Calculated properties

| formula | symmetry | case | functional | calculated min. direct gap [eV] |
|---|---|---|---|---|
| InAlSb₂ | P4̄m2 | under uniaxial strain of +0.8% in the [001] direction | PBE0 | 1.918 |
| Bi₂Te₂Se | - | atomically thin sheet, ε_biax = +1.5% in plane | HSE06@PBE | 1.620 |